First-principles data

TASK predicts that orthorhombic Au2Ba4O4S4Sr in Immm (remark: doubtful) has a hole effective mass (harmonic mean over directions) of 2.940 m₀. PBE0 predicts that trigonal CdHg2SeTe2 in P3m1 has a computed minimum vertical band gap of 0.664 eV. r²SCAN predicts that FeB-type MnB in Pnma (+2% biaxial strain in the (100) plane) (remark: without LO-TO splitting) has a top zone-centre optical mode of 729 cm-1. HSE06+D3(BJ) predicts that triclinic Br5H2In in P1 has an E_form of -0.74 eV/atom. PBEsol predicts that cubic La2NiZn in Fm-3m (remark: without LO-TO splitting) has a top zone-centre optical mode of 137 cm-1. PBEsol predicts that BaCa2I4Br2 in C2 has a cell volume per atom of 40.9 Å3/atom. PBEsol gives K2HOCl in P21/m (+2% uniaxial strain along [001], other dimensions held) a static dielectric constant ε0 of 7.2. HISS predicts that Na2LiAu3C6 in R32 has a cell volume per atom of 19.9 Å3/atom. PET-OMAD-S (machine-learned potential) predicts that trigonal Cd5MgS2Te4 in P3m1 has a min. optical phonon freq. at Γ (imag. as negative) of 19.11 cm-1. HSE06 predicts that SbRuO3 in R3c (remark: doubtful: it relaxed to a cell whose proportions differ from the given one's by over 8%) has an electronic DOS in a window of about ±0.4 eV centered on the Fermi energy of 0.325 states/eV per atom and a highest zone-center phonon frequency of the computed cell of 563.9 cm-1. MACE-MPA-0 (machine-learned potential) predicts that tetragonal HfN3Y2 in I4/mmm has a c44 of 125.0 GPa, a VRH Poisson's ratio of 0.215, a longitudinal sound velocity vl (polycrystalline) of 6.583 km s⁻¹, a shear sound speed (polycrystalline) of 3.967 km s⁻¹ and a Debye temperature from elastic wave velocities of 546.5 K. r²SCAN predicts that rhombohedral I5In4Li in R-3m has a computed band gap Eg of 1.22 eV. PBEsol gives cubic HfTa4Zr in F-43m a cell volume per atom of 19.5 Å3/atom. PBEsol predicts that cubic Cu4HfPt in F-43m has a ρ(300 K) of 19.6 μΩ-cm. PET-OMat-S (machine-learned potential) gives monoclinic AuCoK2O4 in Pm a cell volume per atom of 19.7 Å3/atom. SevenNet-0 (machine-learned potential) gives rhombohedral Al4As2BSb3 in R3m a cell volume per atom of 25.2 Å3/atom.